Compound & Symmetry & System & Functional & Result \\
\hline
trigonal ordered Cd$_{0.5}$Zn$_{0.5}$Se & P3m1, #156 & Zn$_{i}^{×}$, 32-atom supercell, elemental reference states & PBEsol & energy of formation 1.86 eV \\
orthorhombic Ni-Au-Zn compound Ni$_5$AuZn$_6$ & Pmmm, #47 & Co$_{Ni}$ (next to 4 Ni and 8 Zn), sublattice concentration 1/10 & PBEsol & electronic DOS in a window of about ±0.4 eV centered on the Fermi energy 0.403 states/eV per atom \\